First-principles data

SrCaCu2As2 (space group P-3m1) by PET-OMAD-S (machine-learned potential) → C44 38.05 GPa, Hill-averaged Poisson ratio 0.217, speed of sound (longitudinal, polycrystalline) 4.712 km/s, shear sound speed (polycrystalline) 2.833 km/s, θD from elastic constants 341.0 K
CsMnFeO6 (space group #163) by PET-OMat-S (machine-learned potential) (remark: not the ground state) → cell volume per atom 16.3 Å^3/atom
C14H14N4O4 (space group #2), +4.5% biaxial strain in (100), no Poisson relaxation by r2SCAN+D3(BJ) (remark: doubtful) → me* 5.12 m0
CV2 (space group #164), (11-20) plane strained biaxially by +1% by hybrid DFT (HSE06) → mean magnitude of the group velocity on the Fermi surface 2.681 10⁵ m/s, E_strain 3.239 meV atom⁻¹, average in-plane stress (tensile positive) 4.723 GPa